Formula & Case & Functional & Remark & Result \\
\hline
MgNb$_2$O$_6$ (100) with a WC (11$\bar{2}$0) overlayer & - & r2SCAN+rVV10 with HSE06 band edges & this method failed a lab check: a barrier's change between two metals on one substrate & Schottky barrier Φ$_n$ 0.84 eV; Schottky barrier Φ$_p$ 4.34 eV \\
Lu deposited on Al$_2$O$_3$ & - & DFT (r2SCAN) & a learned potential made the glass & Φ$_m$ of the separated electrode 3.011 eV; work of adhesion W$_{ad}$ for rigid separation 5.001 J/m2 \\
F interstitial at the interface between TiC(111) and 4H-SiC(000$\bar{1}$) & incorporated dose: 3.05x10^14 at/cm2 & DFT (r2SCAN) & the cell has a built-in field; a lone dopant may differ; an idealized interface; this method failed its lab check on Si and Ge & electron Schottky barrier height 1.14 eV; Schottky barrier height to p-type material, φ$_{Bp}$ 1.46 eV \\
Mg$_{0.8}$Hf$_{0.2}$O$_{1.2}$/Si insulator-semiconductor interface & - & dielectric-dependent PBE0 & a learned potential made the glass; this method failed its lab check & computed forbidden gap width of the dielectric 5.938 eV \\